We ran r2SCAN+rVV10 on LaCaN in P3m1 and found that its free-carrier plasma frequency is 1.77 eV, its RMS Fermi velocity is 2.14 ×10⁵ m/s, its ρλ is 37.8 ×10⁻¹⁶ Ω m², its ħω_p,min is 1.76 eV, its ω_p,max is 1.77 eV and its best-axis ρλ is 35.5 ×10⁻¹⁶ Ω m².
We ran r2SCAN on Ir12Sr2Si7 in P-3 and found that its average Bader volume per Sr atom is 15.3 Å³, its average Bader volume per Ir atom is 19.1 Å³ and its average Bader volume per Si atom is 9.0 Å³.
We ran r2SCAN on Ni14WMg in P4/mmm and found that its W 5d orbital occupancy per atom is 5.1, its normalized first moment of the occupied W 5d projected density of states about E_F is -3.71 eV, its Ni 3d orbital occupancy per atom is 8.8 and its normalized first moment of the occupied Ni 3d projected density of states about E_F is -2.23 eV.
We ran r2SCAN on Yb2SrLi4P4 in Immm and found that its DOS(E_F) is 0.52 per eV per atom.